Computed values

Compound	Case	Method	Remark	Result
pristine am-InGaZnO4 surface	Cl atom (bonded to Si; Cl-Si 2.12 Å; one of 3 alike) of intact adsorbed Si2Cl6, coverage 0.86 × 10¹⁴ cm⁻²	PBEsol ΔSCF on r²SCAN+rVV10 geometries	not checked against measurements; one small patch, and a learned potential made the glass; at best metastable, as a reacted form is lower	ΔEB(Cl 2p3/2) relative to Si-bonded Cl in Si2Cl6 gas -1.52 eV
CoSi2(111) without adsorbates, its outer trilayer consisting of one Co plane between two Si planes	Cl atom (in CH3Cl2Si; bonded to Si) of reacted SiMeCl3 (split into CH3Cl2Si (on Co and Si) and Cl (on Co and Si)), coverage 0.91 × 10¹⁴ cm⁻²	r²SCAN ΔSCF on r²SCAN+rVV10 geometries	not checked against measurements; other products may be lower	core-level Cl 2p3/2 binding-energy shift (relative to Cl bonded to Si in gaseous SiMeCl3, after adding the adsorbate-free surface's work function) -2.21 eV; initial-state part of the Cl 2p3/2 shift (relative to Cl bonded to Si in gaseous SiMeCl3, after adding the adsorbate-free surface's work function) 0.14 eV; final-state (screening) part of the Cl 2p3/2 shift (relative to Cl bonded to Si in gaseous SiMeCl3, after adding the adsorbate-free surface's work function) -2.35 eV